## Na$_2$HgGeS$_4$ [Pmn2$_1$]
r2SCAN results
conduction-band density of states effective mass: 0.28 m0
valence-band DOS effective mass: 3.65 m0
minimum interband spacing to the next-higher band over near-edge electron states: 0.87 eV
lightest principal electron mass: 0.20 m0
m*$_e$ along the heaviest axis: 0.37 m0
abs(E$_c$↑ − E$_c$↓): 0.00 eV

## Zn$_2$SiS$_4$ [I$\bar{4}$]
r2SCAN+rVV10 results
conduction-band density of states effective mass: 0.51 m0
valence-band DOS effective mass: 3.08 m0
minimum interband spacing to the next-higher band over near-edge electron states: 0.08 eV
lightest principal electron mass: 0.39 m0
m*$_e$ along the heaviest axis: 0.86 m0
abs(E$_c$↑ − E$_c$↓): 0.00 eV

## Ca$_3$Al$_2$Ge$_3$O$_{12}$ [C2]
r2SCAN results
conduction-band density of states effective mass: 0.43 m0
valence-band DOS effective mass: 5.76 m0
minimum interband spacing to the next-higher band over near-edge electron states: 2.12 eV
lightest principal electron mass: 0.42 m0
m*$_e$ along the heaviest axis: 0.45 m0
abs(E$_c$↑ − E$_c$↓): 0.00 eV

## PtAsP [P2$_1$3]
r2SCAN+rVV10, without spin-orbit coupling, at 300 K results
conduction-band density of states effective mass: 0.67 m0
valence-band DOS effective mass: 1.32 m0

## HgZnSiO4 [I-4]
r2SCAN results
conduction-band density of states effective mass: 0.34 m0
valence-band DOS effective mass: 5.41 m0
lightest principal electron mass: 0.35 m0
m*$_e$ along the heaviest axis: 0.36 m0
abs(E$_c$↑ − E$_c$↓): 0.00 eV
smallest separation ΔE$_{min}$ to the next band for near-edge hole states: 0.24 eV

## AcBr$_3$ [R$\bar{3}$c]
r2SCAN results
conduction-band density of states effective mass: 1.88 m0
valence-band DOS effective mass: 15.29 m0
minimum interband spacing to the next-higher band over near-edge electron states: 0.15 eV
lightest principal electron mass: 0.89 m0
m*$_e$ along the heaviest axis: 1.00 m0
abs(E$_c$↑ − E$_c$↓): 0.00 eV

## Si$_8$BC$_8$P [P3m1]
r2SCAN+rVV10, without spin-orbit coupling, at 300 K results
conduction-band density of states effective mass: 0.80 m0
valence-band DOS effective mass: 1.42 m0

## Ga$_2$GeTe [Pmc2$_1$]
r2SCAN+rVV10, without spin-orbit coupling, at 300 K results
conduction-band density of states effective mass: 0.42 m0
valence-band DOS effective mass: 0.78 m0